Calculated properties

Compound & System & Theory & Remark & Core-level Mo 3d5/2 binding energy (from the Fermi level, calibrated to one measured line) [eV] & Core-level Mo 3d5/2 binding-energy shift (relative to the substrate's own line) [eV] \\
\hline
Mo(110) slab with a p(2×1) array of O adatoms in threefold-coordinated hollows (½ monolayer) & surface Mo atom (bonded to O and 10 Mo, and to Co of the adsorbate; 1.1 Å below the adsorbate-free surface's top heavy atom) beside reacted dicobalt hexacarbonyl tert-butylacetylene (rearranged), at a coverage of 0.55/nm² & PBEsol ΔSCF on r2SCAN+rVV10 geometries & its lab check passed, but had no case like this; other products may be lower & 228.02 & 0.12 \\